At the a mean-field microkinetic model on RPBE//rev-vdW-DF2 (worse than guessing on published processes) level, thermal ALD of ruthenium films on the (0001) surface of ruthenium by successive exposures to (η5-C5H5)Ru(CO)2(C2H5), O$_{2}$ and H$_{2}$ (doses: 10 Pa for 2 s then 100 Pa for 10 s then 100 Pa for 10 s, with 5 s purges) (remark: this model missed its lab check; the model has no sink for the precursor's carbon, so any that stays limits growth; self-limited growth) shows a net number of Ru atoms deposited per unit area per cycle at 200 °C of 0.42 atoms/nm² and a net number of Ru atoms deposited per unit area per cycle at 300 °C of 0.34 atoms/nm².
At the a mean-field microkinetic model on r²SCAN+rVV10//rev-vdW-DF2 (worse than guessing on published processes) level, thermal ALD of RuSi on Ru/Si-terminated CsCl-type RuSi(110) from Ru(acac)2(CO)2, then SiH3Cl (doses: 10 Pa for 2 s then 100 Pa for 10 s, with 5 s purges, acac: acetylacetonate) (remark: this model missed its lab check; the model has no sink for the precursor's carbon, so any that stays limits growth; saturation is unsure, as dense layers rebuild the surface; no growth of RuSi, with solid SiO2 favoured; that may be false, as this functional puts deposition too far uphill) shows a net number of Ru atoms deposited per unit area per cycle at 100 °C of 0.00 atoms/nm² and a net number of Si atoms deposited per unit area per cycle at 100 °C of 0.00 atoms/nm².